DFT results

(100) surface of molybdenum, initially bare, with 1.3 fluorine atoms added per square nanometer, recoil ejection of MoF from the surface, outward normal recoil on the MoF moiety as a whole, bridging ligands shared with neighbours included, surface coordination 9 Mo-Mo/1 F-Mo, Mo 1.69 Å down from the highest atom, 0.79 nm² surface cell, 0 K, 7.926 eV, one trajectory by r2SCAN molecular dynamics => restoring force on MoF at 167.04 fs 0.81 eV/Å, restoring force on MoF at 219.34 fs 0.39 eV/Å